| crystal | system | method | remark | Arrhenius E_des for intact molecular desorption at 400 °C [eV] | log10(ν_des / s⁻¹) for desorption of the intact molecule at 400 °C | log10 of the first-order rate constant for molecular desorption in s⁻¹ at 250 °C | log10 of the first-order rate constant for molecular desorption in s⁻¹ at 400 °C | log10 of the first-order rate constant for molecular desorption in s⁻¹ at 550 °C |
|---|---|---|---|---|---|---|---|---|
| bare TiN(100) | MoCl5 adsorbed on a full inhibitor layer of iodoethane (bound by EtI → C2H5* + I*; 1.7 per nm²), less one molecule per cell,, 1.78 nm² cell | transition-state theory on r2SCAN+rVV10 | not checked against measurements; its electronic state is in doubt; the inhibitors move aside, over an unknown barrier; with estimated vibrations | 6.12 | 19.3 | -39.7 | -26.5 | -18.2 |